DFT results

At the HSE12s level, C4MnNS5 (C2/c) (under 1 GPa pressure) shows a calculated smallest direct gap of 1.857 eV. At the PET-MAD-S 1.6 (machine-learned potential) level, Rh2Pt4In7Sn (Pm) (+0.8% uniaxial strain along [100]) shows an energy relative to the unstrained cell of 0.255 meV/atom and a uniaxial stress, positive in tension of 0.473 GPa. According to SevenNet-l3i5 (machine-learned potential), Ir3Rh5 (P4/mmm) has a bulk modulus of 288 GPa. According to WC, NbWCN (P3m1) (at 3 GPa) has a density of states within about 0.2 eV of the Fermi level of 0.448 states/eV per atom. At the DFT (LDA) level, NpN (neptunium nitride) (P63mc) shows an energy relative to the rocksalt structure of 456.3 meV/atom, a Poisson's ratio (Hill average) of 0.443, a longitudinal speed of sound in a polycrystal of 3.768 km/s, a transverse speed of sound in a polycrystal of 1.206 km/s and an elastic Debye temperature of 158.5 K. According to DFT-HSE06, FeBiO4 (I41/a) (remark: doubtful) has a calculated band gap of 1.1 eV. At the DFT-PBEsol level, Cr2Pt3Cu (P4/mmm) shows a density of 15.83 g/cm³, a mean distance to the nearest neighbour of 2.607 Å, a lattice constant a of 2.667 Å, a lattice constant c of 11.10 Å and a mean distance from the Pt site to its 12 nearest neighbours of 2.651 Å. According to PBEsol+D3(BJ), AuI (gold(I) iodide) (Cmcm) has a calculated band gap of 1.9 eV. At the DFT-HSE06 level, stibivanite-2M (Sb2VO5) (magnetic moments reversed on every other (001) plane) shows a magnetic moment of 0.0 μB per atom. At the HSE06+D3(BJ) level, TiS2 (P42/nmc) shows a calculated smallest direct gap of 2.655 eV. According to DFT-PBEsol, Hf4GaGeB2 (P-6m2) has a volume of 17 Å³ per atom. According to MACE-MPA-0 (machine-learned potential), Ag2CoSiTe4 (I-42m) has an elastic constant C44 of 16.94 GPa, a Poisson's ratio (Hill average) of 0.350, a longitudinal speed of sound in a polycrystal of 3.173 km/s, a transverse speed of sound in a polycrystal of 1.522 km/s and an elastic Debye temperature of 165.8 K.